Calculated properties

r2SCAN gives Al2Mg3 (P4132) a bulk modulus of 56 GPa.
r2SCAN gives GaAu2Mg8 (C2/m) a bulk modulus of 55 GPa.
r2SCAN gives Zr4ON3 (Cmmm) a bulk modulus of 240 GPa.
r2SCAN gives Al3Os2 (I4/mmm) a bulk modulus of 220 GPa.